Calculated properties

* tetragonal CuHoSb2 [P4/nmm, No. 129]: r2SCAN R at λ = 450 nm 47 %, R at λ = 550 nm 48 %, R at λ = 633 nm 49 %, R at λ = 650 nm 49 %
* Hf3Cu2Al3 [Cmcm]: r2SCAN R at λ = 450 nm 38 %, R at λ = 550 nm 50 %, R at λ = 633 nm 54 %, R at λ = 650 nm 54 %
* orthorhombic Zn6Ni [Cmcm, No. 63]: r2SCAN R at λ = 450 nm 64 %, R at λ = 550 nm 62 %, R at λ = 633 nm 63 %, R at λ = 650 nm 64 %
* tetragonal InCuPd6 [P4/mmm, No. 123]: r2SCAN R at λ = 450 nm 58 %, R at λ = 550 nm 64 %, R at λ = 633 nm 65 %, R at λ = 650 nm 65 %
* hexagonal IrSr [P63/mmc, No. 194]: r2SCAN R at λ = 450 nm 43 %, R at λ = 550 nm 41 %, R at λ = 633 nm 39 %, R at λ = 650 nm 37 %
* Pt5CuAg2 [I4/mmm]: r2SCAN R at λ = 450 nm 64 %, R at λ = 550 nm 69 %, R at λ = 633 nm 72 %, R at λ = 650 nm 72 %
* orthorhombic Sn3CuY2 [Fmmm, No. 69]: r2SCAN R at λ = 450 nm 51 %, R at λ = 550 nm 57 %, R at λ = 633 nm 60 %, R at λ = 650 nm 60 %
* monoclinic GaPtZr2 [P21/m, No. 11]: r2SCAN R at λ = 450 nm 43 %, R at λ = 550 nm 51 %, R at λ = 633 nm 53 %, R at λ = 650 nm 54 %
* Rh4GeSi3 [Pm]: r2SCAN R at λ = 450 nm 50 %, R at λ = 550 nm 46 %, R at λ = 633 nm 44 %, R at λ = 650 nm 43 %
* orthorhombic GaPdNd [Pnma, No. 62]: r2SCAN R at λ = 450 nm 42 %, R at λ = 550 nm 49 %, R at λ = 633 nm 59 %, R at λ = 650 nm 59 %
* monoclinic Ra4SbBr4 [C2/m, No. 12]: r2SCAN+rVV10 R at λ = 450 nm 14 %, R at λ = 550 nm 15 %, R at λ = 633 nm 11 %, R at λ = 650 nm 11 %
* tetragonal AuAg4F [P4/mmm, No. 123]: r2SCAN R at λ = 450 nm 38 %, R at λ = 550 nm 66 %, R at λ = 633 nm 82 %, R at λ = 650 nm 82 %